| Compound | Symmetry | System | Theory | Remark | Result |
|---|---|---|---|---|---|
| non-crystalline InGaZnO4 carrying 6.9 OH per nm² of surface | - | Ga atom (bonded to 3 C, and to O of the surface) of intact adsorbed GaMe3, surface coverage 0.86 nm⁻² | r2SCAN on r2SCAN+rVV10 geometries | one small patch, and a learned potential made the glass; the surface is metastable, as it has a lower form; at best metastable, as a reacted form is lower | net Bader charge of the gallium atom in the ground state 1.36 e; Bader charge on core-ionised Ga, counting the hole's positive charge 1.65 e; Bader electrons gained by the adsorbate upon core-hole creation (overestimates the charge transfer) 0.14 |
| wurtzite GaN | P63mc | Zr on Ga's site, charge +1, atom: Ga with 4 N at 1.93 to 1.97 Å, 3.3 Å from the defect | r2SCAN | - | net Bader charge on Ga in the ground state 1.61 e; Ga Bader charge variation ΔQ with respect to the perfect lattice 0.00 e |